First-principles data

Al<sub>3</sub>Sc (#221), rhodium atoms randomly occupying aluminum lattice sites, 4% of Al sites, equivalent to 2.9 per 100 total lattice sites, no thermal vibrations, isotropic average
functional: LDA + Kubo-Greenwood on PBEsol geometries
residual electrical resistivity: 47.0 uOhm cm
ρ<sub>res</sub>/c (c = defect concentration): 16 μΩ cm per % of sites